First-principles data

PBE0-D3(BJ)//ωB97X-D3(BJ) predicts that the gas-phase dissociative ionization e⁻ + SiMe3(hfac) → SiMe3 + hfac⁺ (rearranged) + 2 e⁻ (hfac: hexafluoroacetylacetonato) (remark: not checked against measurements) has a thermochemical reaction threshold ΔE(0 K) of 14.45 eV.